Simulation summary

1. CsTi₂OTe₂ (P4/mmm): PBEsol+DMFT at 600 K with a fixed double counting spectral weight on magnetic ions normalised to the total at the poorer edge of the DMFT energy gap, assigned 0 if there is no gap or a broad band sets it 0.0 %